Simulation summary

When CaLaMnTiO6 (space group Pc) is calculated with DFT-HSE06, the calculated band gap is 1.8 eV.